Task: estimate the r²SCAN result for cubic FeGaOsTa (space group F-43m).
Answer: ΔE_f -0.26 eV per atom

Task: estimate the r²SCAN result for MgScS2 (space group R-3m).
Answer: ΔE_f -1.81 eV per atom

Q: What does r²SCAN give for orthorhombic Hf6InZr (space group Amm2)?
A: The ΔE_f is -0.07 eV per atom.

Task: estimate the r²SCAN+rVV10 result for orthorhombic Cs3MnS3 (space group Cmce).
Answer: ΔE_f -1.28 eV per atom

Q: What does r²SCAN+rVV10 give for monoclinic Br5CeSc (space group P21/m)?
A: The ΔE_f is -1.96 eV per atom.

Task: estimate the r²SCAN result for orthorhombic CuGa4 (space group Cmmm).
Answer: ΔE_f 0.01 eV per atom

Task: estimate the r²SCAN result for cubic AsNiV6 (space group Pm-3).
Answer: ΔE_f -0.30 eV per atom

Q: What does r²SCAN+rVV10 give for monoclinic Cl4Cs2I2Pu (space group C2/m)?
A: The ΔE_f is -2.05 eV per atom.

Q: What does r²SCAN+rVV10 give for orthorhombic ClI3Np (space group Cmcm)?
A: The ΔE_f is -1.34 eV per atom.

Q: What does r²SCAN+rVV10 give for monoclinic Rb2S2SnTe (space group C2/m)?
A: The ΔE_f is -1.02 eV per atom.

Task: estimate the r²SCAN result for tetragonal Ni12SbTi3 (space group P4/mmm).
Answer: ΔE_f -0.36 eV per atom

Q: What does r²SCAN+U give for LiCdNp2O8 (space group Cmm2)?
A: The ΔE_f is -2.43 eV per atom.

Q: What does r²SCAN give for orthorhombic B4NiZr (space group Pbam)?
A: The ΔE_f is -0.61 eV per atom.

Q: What does r²SCAN give for trigonal F6In3KO2 (space group P-3m1)?
A: The ΔE_f is -2.55 eV per atom.

Task: estimate the r²SCAN+U result for monoclinic MoNa2O6Sc2 (space group C2/m).
Answer: ΔE_f -2.84 eV per atom

Task: estimate the r²SCAN result for rhombohedral Ag2Ca4Rh (space group R-3m).
Answer: ΔE_f -0.26 eV per atom

Task: estimate the r²SCAN result for orthorhombic BaS3Ti (space group Pnma).
Answer: ΔE_f -1.90 eV per atom

Task: estimate the r²SCAN result for YMg8Ag4 (space group I4/mmm).
Answer: ΔE_f -0.17 eV per atom

Q: What does r²SCAN give for orthorhombic In3Zr2 (space group Fdd2)?
A: The ΔE_f is -0.39 eV per atom.

Q: What does r²SCAN give for Sr2Zn3Sn5 (space group Ibam)?
A: The ΔE_f is -0.33 eV per atom.

Task: estimate the r²SCAN+rVV10 result for monoclinic AsBa6Br2S3 (space group C2/m).
Answer: ΔE_f -2.19 eV per atom

Task: estimate the r²SCAN+rVV10 result for monoclinic AgS4SrTa (space group P21/m).
Answer: ΔE_f -1.23 eV per atom

Task: estimate the r²SCAN result for cubic AlCs2H6K (space group Fm-3m).
Answer: ΔE_f -0.35 eV per atom

Q: What does r²SCAN+rVV10 give for MgGa2TeSe3 (space group P1)?
A: The ΔE_f is -0.83 eV per atom.

Task: estimate the r²SCAN result for NbIr3 (space group Pm-3m).
Answer: ΔE_f -0.68 eV per atom

Q: What does r²SCAN give for tetragonal AlAu2CdLi4 (space group P-4m2)?
A: The ΔE_f is -0.48 eV per atom.

Q: What does r²SCAN give for TiCr2Mn (space group F-43m)?
A: The ΔE_f is 0.04 eV per atom.

Task: estimate the r²SCAN+U result for monoclinic NpO6Pb2Zn (space group P21/c).
Answer: ΔE_f -2.02 eV per atom

Task: estimate the r²SCAN result for Chevrel phase InMo6Se8 (space group R-3).
Answer: ΔE_f -0.58 eV per atom

Q: What does r²SCAN give for rhombohedral CuPd8Sr3 (space group R3m)?
A: The ΔE_f is -0.45 eV per atom.

Q: What does r²SCAN give for orthorhombic Ir6MgZr5 (space group Immm)?
A: The ΔE_f is -0.85 eV per atom.

Task: estimate the r²SCAN+rVV10 result for orthorhombic IPuSe (space group Pmmn).
Answer: ΔE_f -1.66 eV per atom